First-principles data

formula; symmetry; functional; result
TiMoGe; Pnma; DFT (r2SCAN); "mean Bader charge (Ti) 1.30 e; mean Bader charge (Mo) -0.09 e; mean Bader charge (Ge) -1.21 e"
Fr2Hg3I8; Cm; r2SCAN+rVV10; "mean Bader charge (Fr) 0.84 e; mean Bader charge (Hg) 0.41 e; mean Bader charge (I) -0.36 e"
Pt2CuAu8; C2/m; DFT (r2SCAN); "mean Bader charge (Pt) -0.09 e; mean Bader charge (Cu) 0.45 e; mean Bader charge (Au) -0.03 e"
La6PSe2S3; C2/m; r2SCAN+rVV10; "mean Bader charge (La) 1.59 e; mean Bader charge (P) -1.88 e; mean Bader charge (Se) -1.47 e; mean Bader charge (S) -1.57 e"
Nb2Ru5Si; Pbam; DFT (r2SCAN); "mean Bader charge (Nb) 1.37 e; mean Bader charge (Ru) -0.62 e; mean Bader charge (Si) 0.34 e"
Cs3NaSn4; Cmcm; DFT (r2SCAN); "mean Bader charge (Cs) 0.71 e; mean Bader charge (Na) 0.79 e; mean Bader charge (Sn) -0.73 e"
CaPd4Bi; F-43m; DFT (r2SCAN); "mean Bader charge (Ca) 1.39 e; mean Bader charge (Pd) -0.41 e; mean Bader charge (Bi) 0.26 e"
Rh2VGe; Pmmn; DFT (r2SCAN); "mean Bader charge (Rh) -0.64 e; mean Bader charge (V) 1.21 e; mean Bader charge (Ge) 0.08 e"
FePdPtZn; I-4m2; DFT (r2SCAN); "mean Bader charge (Fe) 0.82 e; mean Bader charge (Pd) -0.40 e; mean Bader charge (Pt) -0.92 e; mean Bader charge (Zn) 0.51 e"
PbZrO3; R-3; r2SCAN+rVV10; "mean Bader charge (Pb) 1.35 e; mean Bader charge (Zr) 2.64 e; mean Bader charge (O) -1.33 e"
Zr6CoRh5; Immm; DFT (r2SCAN); "mean Bader charge (Zr) 1.54 e; mean Bader charge (Co) -0.96 e; mean Bader charge (Rh) -1.66 e"
BaCu2Te2; Pnma; r2SCAN+rVV10; "mean Bader charge (Ba) 1.36 e; mean Bader charge (Cu) 0.15 e; mean Bader charge (Te) -0.83 e"
La2MgAg4Zn3; P-4m2; DFT (r2SCAN); "mean Bader charge (La) 1.52 e; mean Bader charge (Mg) 1.43 e; mean Bader charge (Ag) -0.93 e; mean Bader charge (Zn) -0.25 e"
NbFeNi14; P4/mmm; DFT (r2SCAN); "mean Bader charge (Nb) 1.24 e; mean Bader charge (Fe) 0.59 e; mean Bader charge (Ni) -0.13 e"
MgFeRh2C; P4/mmm; DFT (r2SCAN); "mean Bader charge (Mg) 1.61 e; mean Bader charge (Fe) 0.49 e; mean Bader charge (Rh) -0.54 e; mean Bader charge (C) -1.02 e"
Ni2Ru4Pt3; C2/m; DFT (r2SCAN); "mean Bader charge (Ni) 0.19 e; mean Bader charge (Ru) 0.21 e; mean Bader charge (Pt) -0.41 e"